When Ra2P2S6 (P21/c, #14) is calculated with r²SCAN+rVV10, the calculated band gap is 3.5 eV.